Formula; Symmetry; Case; Functional; Remark; Result
chalcopyrite AgTlSe2; I-42d; -2.25% biaxial strain in the (100) plane, other dimensions held; r2SCAN; without LO-TO splitting; ω_max(Γ) 189 cm^-1
V4Au3; P6/mmm; -; PBEsol; -; θD from the mean sound velocity 312.7 K